Computed values

Formula	Symmetry	System	Theory	Remark	Result
4H-SiC	-	Pd(Si) defect, Si(h) site, total magnetization 2 μ_B (q = 0) and 3 μ_B (q = -1)	DD-r²SCAN	such values missed their lab check	energy released on relaxing charge state 0 from the equilibrium geometry of charge state -1 to its own 0.28 eV; S_HR in charge state 0, from the geometry of charge state -1 3.8; accepting-mode phonon energy ħΩ for charge state 0, along the 0/-1 configuration coordinate 61 meV; energy released on relaxing charge state -1 from the equilibrium geometry of charge state 0 to its own 0.29 eV; S_HR in charge state -1, from the geometry of charge state 0 3.9; accepting-mode phonon energy ħΩ for charge state -1, along the 0/-1 configuration coordinate 64 meV
InGaZnO4	P2/m, #10	Al(Zn)–v(O) center, ordered cation arrangement, at the O site with 3 In and 1 Zn nearest neighbours, mean distance 2.12 Å, net magnetization 1 μB in charge state +2 and 0 μB in charge state +1, metastable structure in charge state +1	DFT-HSE06	one charge is never the lowest (negative U); the pair isn't bound at some charges; such values missed their lab check	energy released on relaxing charge state +2 from the equilibrium geometry of charge state +1 to its own 0.94 eV; S_HR in charge state +2, from the geometry of charge state +1 39; accepting-mode phonon energy ħΩ for charge state +2, along the +2/+1 configuration coordinate 19 meV; energy released on relaxing charge state +1 from the equilibrium geometry of charge state +2 to its own 0.70 eV; S_HR in charge state +1, from the geometry of charge state +2 25; accepting-mode phonon energy ħΩ for charge state +1, along the +2/+1 configuration coordinate 20 meV
β-Si3N4	P63/m, #176	Ge(Si)–v(N) center, N site with 3 Si ligands, mean bond length 1.74 Å, net spin moment 1 μB when the charge is -2 and 0 μB when it is -3, metastable geometry at charge -2	HISS	it has rearranged away from the named sites; such values missed their lab check	energy released on relaxing charge state -2 from the equilibrium geometry of charge state -3 to its own 1.08 eV; S_HR in charge state -2, from the geometry of charge state -3 28; accepting-mode phonon energy ħΩ for charge state -2, along the -2/-3 configuration coordinate 33 meV; energy released on relaxing charge state -3 from the equilibrium geometry of charge state -2 to its own 1.18 eV; S_HR in charge state -3, from the geometry of charge state -2 31; accepting-mode phonon energy ħΩ for charge state -3, along the -2/-3 configuration coordinate 34 meV
α-quartz SiO2	-	Si(i) defect, μ_tot(q = +2) = 0 μB, μ_tot(q = +1) = 1 μB, q = +1 in a metastable atomic configuration	DD-r²SCAN	such values missed their lab check	energy released on relaxing charge state +2 from the equilibrium geometry of charge state +1 to its own 1.43 eV; energy released on relaxing charge state +1 from the equilibrium geometry of charge state +2 to its own 2.12 eV